First-principles data

When Li2KP [R-3m, No. 166] is calculated with PBEsol, the lowest ω_opt(Γ) (< 0 if imaginary) is 74.42 1/cm.